Computed values

1. amorphous WO3 with 4.1 OH per nm² (a model of tungsten's native oxide), reaction O-H* + HfCp(OMe)3 → O-Hf(C5H5)(OMe)2* + MeOH (HfCp(OMe)3 = (cyclopentadienyl)trimethoxohafnium), 1.46 nm² cell, gas at 10 Pa: transition-state theory on optB88-vdW//r2SCAN+rVV10 (remark: r2SCAN+rVV10 missed its lab check on sticking probabilities; an upper limit; no saddle was found; one patch of a glass that a learned potential made) log10 of the fraction of impinging molecules that react at 250 °C 0.0
2. dissociation of adsorbed B2 into 2 adsorbed B atoms on Ru(10-15): rev-vdW-DF2 (remark: this method missed its lab check) energy barrier for the surface reaction from the adsorbed initial state 0.49 eV
3. 4H-SiC in P6_3mc, As–vacancy complex (AsSi–VC), 4H polytype, charge -1, on the C site with 4 Si at 1.89 Å and the Si site with 4 C at 1.89 to 1.90 Å, atom: C with 3 Si at 1.87 to 1.89 Å and 1 As at 1.99 Å, 2.0 Å from the defect: PBEsol ΔSCF on r2SCAN geometries (remark: such values missed their lab check) C 1s BE shift referenced to the same crystallographic site in the pristine host -0.03 eV, C 1s XPS chemical shift vs. the mean of all carbon sites in the defect-free crystal -0.01 eV
4. isolated slab with 6 metal-atom layers built from bulk P42/nmc ZrO2 in the (110) orientation, Miller indices referred to a 3.6 × 3.6 × 5.2 Å cell, under -1.5% biaxial strain, clean surfaces: r2SCAN+rVV10 (remark: not checked against measurements; it may have no barrier to the lower form; only metastable) mean bond distance from surface O to its 2 nearest-neighbor cations 2.03 Å, average Bader charge of 2-fold coordinated surface O -1.27 e, mean bond distance from surface O to its 4 nearest-neighbor cations 2.24 Å, average Bader charge of 4-fold coordinated surface O -1.34 e
5. cubic BAs in F-43m, P-on-As substitution (PAs): r2SCAN QTAIM charge of the P atom with the defect in the 0 charge state -0.55 e
6. SiGe etching by aqueous OH⁻ plus N(CH3)4⁺ (cluster Si(GeH3)(OH)2-GeH3, Si-Ge bond broken), associative reaction path, 1 M etchant as a preformed complex, 3 added explicit waters: ωB97M-V/C-PCM//B3LYP-D4 (remark: this method missed its lab check) ΔG of the reactant complex vs. separated reactants (25 °C) -36.7 kJ mol⁻¹, Gibbs free energy of the first transition state (Si-O bond formation) relative to the separated reactants at 25 °C 16.8 kJ mol⁻¹, Gibbs free energy of the first intermediate (adduct) relative to the separated reactants at 25 °C -22.7 kJ mol⁻¹, free energy of the second transition state (Si–Ge bond breaking) relative to the isolated reactants at 25 °C -21.5 kJ mol⁻¹, Gibbs free energy of the second intermediate (bond cleaved, new group on the central atom) relative to the separated reactants at 25 °C -67.2 kJ mol⁻¹, Gibbs free energy of TS3 (H transfer) relative to the separated reactants at 25 °C -50.6 kJ mol⁻¹
7. bare bixbyite-type In2O3(111), reaction In(acac)2* + Hacac(g) → In(acac)3* + H* (on O) at a top In atom (originally bonded to 5 O), simulation cell with a 1.78 nm² cross-section parallel to the surface: RPBE//r2SCAN+rVV10 (remark: not checked against measurements; a state may be metastable; crowded by its periodic images) energy change on ligand uptake 0.00 eV
8. amorphous Si4O5N2 network, one HCl molecule, single-cell bottleneck in a ring containing 7 silicon, 3 nitrogen and 4 oxygen atoms, center-to-nearest-atom distance 2.23 Å in the pristine glass, closest approach 1.62 Å between H and O: PBE0-D3(BJ) on r2SCAN+rVV10 geometries (remark: not checked against measurements; a learned potential made the glass; for the intact gas, which may also react with the glass; the top is approximate, as no saddle converged) gas permeation barrier, taken as the maximum insertion energy along the easiest path through the glass with respect to the free gas 1.24 eV, overall diffusion barrier along the optimal minimum-energy path (MEP) through the glass, referenced to the lowest-energy site 1.45 eV